Computed values

pyrite CuS₂, -2% uniaxial strain along [111] | DFT-PBEsol | density of states N(E) averaged over approximately E_F ± 0.4 eV 0.503 states/eV per atom | E_strain 2.548 meV/atom | uniaxial tensile stress (negative in compression) -2.490 GPa
hexagonal Ti₂Ru₂AsP (P6̄), on the lattice of Hf2Ru2AsP | r2SCAN+rVV10 | density of states N(E) averaged over approximately E_F ± 0.4 eV 0.625 states/eV per atom
trigonal HfTiVN₃ (P3̄m1), P-3m1 order with 0% unlike pairs | DFT-PBE | density of states N(E) averaged over approximately E_F ± 0.4 eV 0.502 states/eV per atom
Sn4Ge3Si5 (Cm), +2% biaxial strain in the (010) plane | AM05 | density of states N(E) averaged over approximately E_F ± 0.4 eV 0.076 states/eV per atom | E_strain 8.156 meV/atom | average in-plane normal stress (+ tensile, − compressive) 2.271 GPa
trigonal Hf₂Zr₃TaN₆ (P3m1) | DFT (LDA) | density of states N(E) averaged over approximately E_F ± 0.4 eV 0.290 states/eV per atom
orthorhombic PtCu₅Al₆ (Pmmm) | rev-vdW-DF2 | density of states N(E) averaged over approximately E_F ± 0.4 eV 0.235 states/eV per atom
trigonal Ta₂W₂Se₅Te₃ (P3m1), +3% biaxial strain in the (0001) plane | DFT (LDA) (remark: doubtful: the average over energy may be far from the value at the Fermi level itself, and can even change the other way) | density of states N(E) averaged over approximately E_F ± 0.4 eV 0.370 states/eV per atom
monoclinic W₃NbS₄Te₄ (Pm) | r2SCAN+rVV10 | density of states N(E) averaged over approximately E_F ± 0.4 eV 0.326 states/eV per atom
hexagonal TaNbC₂ (P6̄) | DFT-PBE | density of states N(E) averaged over approximately E_F ± 0.4 eV 0.526 states/eV per atom
orthorhombic Ti₄CoAl₇ (Imm2), -1.5% biaxial strain in the (001) plane | SCAN | density of states N(E) averaged over approximately E_F ± 0.4 eV 0.551 states/eV per atom
Al4ZrC4 (P-3m1) | DFT (LDA) | density of states N(E) averaged over approximately E_F ± 0.4 eV 0.119 states/eV per atom
MnPd2 (Pnma), +1.5% uniaxial strain along [001] | DFT (LDA) | density of states N(E) averaged over approximately E_F ± 0.4 eV 0.629 states/eV per atom | largest atomic spin magnetic moment 3.628 μ_B; vs experiment: unstrained MnPd2 (orthorhombic, Pnma): ordered moment 4 μB (powder, for Mn, sample with 32 at% Mn, neutron diffraction)